Calculations on Co3Y in R-3m with r2SCAN yield a N(E_F) of 0.88 per eV per atom.
Calculations on In3PaBr7 in Cm with r²SCAN+rVV10 yield a CBM effective mass of 23.00 m_e.
With r2SCAN, we obtain for CdLiPS4 in I-4 an effective hole mass parallel to the ab plane of 1.2 m_e and a m_h* along c of 1.4 m_e.
With r2SCAN, we obtain for Pd14FeCr in P4/mmm a Drude plasma energy ħΩ_p of 4.60 eV, an rms electron group velocity at E_F of 3.27 ×10⁵ m/s, a product of resistivity and mean free path of 9.47 ×10⁻¹⁶ Ω m², a lowest Drude plasma frequency of 4.24 eV, a largest intraband plasma frequency of 4.77 eV and a ρλ product along the best axis of 8.92 ×10⁻¹⁶ Ω m².
With r²SCAN+rVV10, we obtain for BaAg2SiTe2Se2 in C2 an elastic shear modulus of 13.9 GPa, a modulus of elasticity in tension of 37.0 GPa, a transverse contraction ratio of 0.33, a volumetric mass density of 5.76 g cm⁻³, a bulk modulus B of 32.2 GPa and a universal anisotropy index (5G_V/G_R + K_V/K_R − 6) of 1.1.
Calculations on Ru2VHf in Fm-3m with r2SCAN yield a Drude plasma energy ħΩ_p of 3.40 eV, an rms electron group velocity at E_F of 4.00 ×10⁵ m/s and a product of resistivity and mean free path of 19.5 ×10⁻¹⁶ Ω m².
Calculations on CuSe in P63mc with r2SCAN yield a worst-axis resistivity scaling figure of merit ρ_0 × λ of 11.7 ×10⁻¹⁶ Ω m².
Calculations on Ti2Mn2RbO7 in Imm2 with r²SCAN+U yield a calculated band gap of 0.00 eV.
Calculations on Fr2KMoF6 in Fm-3m with r²SCAN+U yield a minimum Mo–F interatomic distance of 2.07 angstrom, a minimum K–F interatomic distance of 2.58 angstrom and a minimum Fr–F interatomic distance of 3.30 angstrom.
With r2SCAN, we obtain for HfZr2Sn4Sb2 in C2 a worst-axis resistivity scaling figure of merit ρ_0 × λ of 25.7 ×10⁻¹⁶ Ω m².
Calculations on Pd5SbSe in P4/mmm with r2SCAN yield a CIE 1976 lightness of 77, an a* value of 2, a CIELAB b* (+ yellow, − blue) of 3 and a chroma C* of 3.
Calculations on ZrTi3Pd12 in P4/mmm with r2SCAN yield a CIE 1976 lightness of 85, an a* value of -2, a CIELAB b* (+ yellow, − blue) of 7 and a chroma C* of 7.